Calculated properties

crystal	space group	system	method	ν of the strongest IR band within 50–130 cm⁻¹ at the HSE06 level [cm-1]	IR intensity IIR of the strongest band from 50 to 130 cm⁻¹ at the HSE06 level [km/mol per formula unit]	total IR intensity per unit volume between 50 and 130 cm⁻¹ (HSE06) [km/mol per Å³]	integrated intensity of the most intense infrared peak in the 50–130 cm⁻¹ range as a percentage of the full-spectrum total (HSE06) [%]	ω_max(Γ) in HSE06 without LO-TO splitting [cm-1]
CuZn2BO4	I-42m	window: 50 130	HSE	74	15	0.19	0.00	886